Simulation summary

[rev-vdW-DF2] GaGe2SbTe5 in P3m1: mean atomic volume = 28.4 Å³ per atom
[GW (G0W0@PBE)] orthorhombic GeSiO4 in Cmmm: calculated smallest direct gap = 5.171 eV